Computed values

Q: What does RPBE//rev-vdW-DF2 give for the reaction H2O* + Cl* → HCl* + OH* on Si-terminated NiSi2(111) (remark: a lower minimum lies just before the saddle)?
A: The E_a relative to separately adsorbed reactants is 0.22 eV.

Q: What does ωB97M-V//ωB97X-D3(BJ) give for gaseous Sc(NCO)3 (name: tris(isocyanato)scandium)?
A: The N 2p character of the orbital vacated on vertical ionization is 62 %, the O 2p character of the orbital vacated on vertical ionization is 33 % and the root-mean-square radius of the orbital emptied on vertical ionisation is 3.1 Å.

Q: What does harmonic transition-state theory on rev-vdW-DF2 give for SiI2OCH(CH2N(CH3)2)(CH3)* → SiI2* + dmap* on the Ni/Si-terminated NiSi(111) surface (dmap: 1-dimethylamino-2-propoxide) (remark: this method missed its lab check on barriers; the surface itself rearranges; a bond is so stretched that an adsorbate may be little more than its pieces)?
A: The log10 of the reverse rate constant in s⁻¹ at 300 °C, per site at unit coverages is 3.6.

Task: estimate the scalar-relativistic ωB97M-V result for an isolated pair of neutral Al and Ca atoms (lowest electronic state found, spin-unrestricted) (remark: unlike r2SCAN's).
Answer: number of spin-up minus spin-down electrons with the atoms 1.1 Å apart 1 and number of spin-up minus spin-down electrons with the atoms 2.6 Å apart 1

Task: estimate the r²SCAN+rVV10 result for the reaction Sn* + 4 F* + 2 HCl(g) → Sn vacancy + SnF2Cl2(g) + 2 HF(g) at a top Sn atom (originally bonded to 5 O and 1 F) on rutile SnO2(110) fluorinated to a coverage of 9.3 F atoms/nm² (periodic surface cell, 1.29 nm² in area) (remark: this method missed its lab check on which materials etch; sensitive to the slab's thickness).
Answer: overall reaction energy per removed atom 5.16 eV

Task: estimate the PBEsol (partly with r²SCAN force constants) + T-matrix and Boltzmann transport result for fluorine replacing oxygen in α-Ga2O3 (q = +1, defect density 1×10²⁰ cm⁻³, without phonon-carrier scattering, orientational average) (remark: the same calculation in r2SCAN missed its lab check on dopants that give free carriers; the defect's scattering is probably a little low).
Answer: reduction in lattice thermal conductivity at 300 K 3.1 % and increase in inverse thermal conductivity at 300 K 2.1 m K/kW

Task: estimate the harmonic transition-state theory on RPBE//rev-vdW-DF2 result for the reaction CH2CHC(O)CHCHCHC* → CH2CHC(O)CHCCHC* + H* on Ni(111).
Answer: log10 of the reverse rate constant in s⁻¹ at 300 °C, per site at unit coverages 7.8

Q: What does optB88-vdW on rev-vdW-DF2 geometries give for an ordered monolayer of the amine C8H19N (R-NH2 → RNH2*, R = octyl) on bare Cu(111) substrate (surface density 5.21 molecules per nm², 2 in each cell) (remark: not checked against measurements; noisy by about 0.05 eV)?
A: The work function of the bare surface is 5.08 eV.

Task: estimate the r²SCAN-D4//PBE0-D3(BJ) result for the gas-phase reaction [Ti(NCO)4]2 → 2 Ti(NCO)4 (remark: not checked against measurements).
Answer: ΔH_diss(298 K) 43.4 kJ mol⁻¹

Task: estimate the B3LYP-D4/C-PCM result for the second transition state in the aqueous cleavage of the Si-Si bond of Si(GeH3)2(OH)-SiH3 (a cluster model of SiGe) by F⁻ (3 further explicit waters, etchant at 1 mol/L, associative path; at this point: Si-Si breaks).
Answer: distance between the central Si and the leaving Si 3.689 Å and absolute value of the imaginary frequency 39 1/cm

Q: What does r²SCAN give for a titanium-vacancy complex in Rh (at the lowest point of the migration energy curve) (remark: a rival form or path lies close; the same calculation in PBEsol missed its lab check)?
A: The relaxation volume is -3.7 Å^3.

Task: estimate the optB86b-vdW on r²SCAN geometries result for vacancy-assisted copper migration in Al3Sc in Pm-3m, No. 221 (substituting for Al, as a complex with a vacant Al site) (remark: the same calculation in r2SCAN missed its lab check).
Answer: Q at fixed vacancy concentration 1.13 eV

Task: estimate the LAK on r²SCAN geometries result for an O atom (bonded to 3 In and 1 Zn; 3.26 Å from the defect) at an O vacancy holding one H (charge +1; as H on metal; the missing O was bonded to 4 In; nearest metals In at 2.1 Å, In at 2.2 Å, In at 2.6 Å, In at 3.0 Å and In at 3.5 Å) in indium zinc oxide (amorphous, 2 In per 1 Zn) (remark: such values missed their lab check; a learned potential made the glass; the sign means little, as η is near 1).
Answer: ¹⁷O quadrupole coupling constant (C_Q) 3.19 MHz

Q: What does r²SCAN give for an O atom (neighbours Ga at 1.80 Å (which has 3 O), Zn at 1.94 Å (4 O), Zn at 1.96 Å (4 O); 3.21 Å from the defect) at an O vacancy (charge +1; the missing O was bonded to 1 In, 1 Ga and 2 Zn; nearest metals Zn at 1.8 Å, Ga at 1.9 Å, In at 2.2 Å, Zn at 2.4 Å and In at 3.4 Å) in amorphous In-Ga-Zn oxide (In:Ga:Zn = 1:1:2) (remark: not checked against measurements; a learned potential made the glass; it may ionize in a larger cell; this form is never the stable one in HSE06)?
A: The ¹⁷O isotropic hyperfine coupling constant is -27.1 MHz, the principal ¹⁷O HFCC (smallest in magnitude) is -13.7 MHz, the principal value of A(¹⁷O) with the second-largest magnitude is -13.9 MHz and the principal ¹⁷O hyperfine coupling constant of largest magnitude is -53.8 MHz.

Task: estimate the r²SCAN ΔSCF on r²SCAN+rVV10 geometries result for an N atom (in C2H9N2Si; bonded to 2 H and N; accepting an H bond from O, donating an H bond to O) of the adsorbed product of the step O-SiMe2(NMe2)* + N2H4 → O-SiMe2(NHNH2)* + HNMe2 (earlier: SiMe2(NMe2)2 binds at O-H and loses NMe2 as HNMe2) on low-cristobalite SiO2 (101) facet terminated by single silanols at 4.9/nm² (0.61 nm⁻² coverage) (remark: its lab check passed, but had no case like this; the product may have lower forms).
Answer: N 1s BE (vs. E_vac of the adsorbate-free surface, one-point calibration to experiment) 405.98 eV

Q: What does PBE0-D3(BJ) give for gaseous AlHF2?
A: The R(Al-H), central atom-ligand is 1.557 Å, the R(Al-F), central atom-ligand is 1.639 Å, the intrinsic atomic orbital charge on the central Al is 1.47 e and the Bader charge of the central Al atom is 2.44 e.

Task: estimate the LDA result for polar orthorhombic (Pca21) HfO2 with N on 3.12% of the anion sites and F on 3.12% of the anion sites (Hf32O60N2F2 supercell, zero stress) (remark: not checked against measurements).
Answer: lattice constant a 5.182 Å, b lattice parameter 4.984 Å and unit-cell edge c 5.014 Å

Q: What does B3LYP-D4/C-PCM give for the second transition state in the aqueous cleavage of the Ge-Sn bond of GeH3-SnH3 (a cluster model of GeSn) by F⁻ (3 further explicit waters, etchant at 1 mol/L, direct path with no adduct; at this point: H transfer)?
A: The interatomic distance r(Ge-Sn) for the bond to the departing group is 4.427 Å and the absolute value of the imaginary frequency is 1184 1/cm.

Q: What does DD-RSH-CAM give for gold replacing magnesium in MgO?
A: The shortest Au–O bond length, q = +3 is 1.96 Å, the off-center displacement of Au (charge state +3) is 0.01 Å, the shortest Au–O bond length, q = +2 is 1.99 Å, the off-center displacement of Au (charge state +2) is 0.01 Å, the shortest Au–O bond length, q = +1 is 2.16 Å and the off-center displacement of Au (charge state +1) is 0.00 Å.

Task: estimate the B2GP-PLYP-D3(BJ)//ωB97X-D3(BJ) result for the gas-phase dissociation MoCpCl(CO) → MoCpCl + CO (remark: not checked against measurements).
Answer: bond dissociation energy (BDE) at 0 K 1.46 eV

Task: estimate the CCSD(T)//ωB97X-D3(BJ) result for the gas-phase dissociative ionization e⁻ + InMe(NH3) → InMe + NH3⁺ + 2 e⁻ (remark: not checked against measurements).
Answer: thermochemical reaction threshold ΔE(0 K) 10.44 eV

Q: What does collision-limit rate theory on r²SCAN-D4//ωB97X-D3(BJ) give for the gas-phase ligand exchange MoI4 + Al(CH3)2Cl → MoClI3 + Al(CH3)2I (remark: not checked against measurements; no saddle was found, and the real rate may be far lower)?
A: The upper limit to log₁₀ k at 100 °C (high-pressure limit, k in cm³ molecule⁻¹ s⁻¹) is -11.7, the upper limit to log₁₀ k at 200 °C (high-pressure limit, k in cm³ molecule⁻¹ s⁻¹) is -11.0, the upper limit to log₁₀ k at 300 °C (high-pressure limit, k in cm³ molecule⁻¹ s⁻¹) is -10.6 and the upper limit to log₁₀ k at 400 °C (high-pressure limit, k in cm³ molecule⁻¹ s⁻¹) is -10.3.

Q: What does r²SCAN give for an O atom (bonded to 1 In and 2 Ga; 3.09 Å from the defect) at an O vacancy holding one H (charge -1; as H on metal; the missing O was bonded to 2 In and 1 Ga; nearest metals Ga at 1.9 Å, In at 2.0 Å, In at 2.2 Å, Zn at 3.3 Å and Zn at 3.4 Å) in low-density a-InGaZnO4 (ρ = 4.75 g/cm³) (remark: such values missed their lab check; a learned potential made the glass; the structure isn't a minimum in HSE06; metals trap two of the electrons, and in HSE06 such forms are almost never as stable as charge +1)?
A: The ¹⁷O quadrupole coupling constant (C_Q) is 5.10 MHz and the EFG asymmetry parameter η is 0.50.

Q: What does r²SCAN give for a Ga atom (bonded to 4 O; 3.59 Å from the defect) at an O vacancy (charge 0; the missing O was bonded to 1 In and 3 Zn; nearest metals Zn at 1.5 Å, Zn at 1.7 Å, In at 1.9 Å, Zn at 2.5 Å and Zn at 3.6 Å) in non-crystalline In–Ga–Zn oxide with [In]:[Ga]:[Zn] = 1:1:4 (remark: such values missed their lab check; a learned potential made the glass)?
A: The C_Q (e²qQ/h) of ⁷¹Ga is 11.1 MHz and the EFG asymmetry parameter η is 0.81.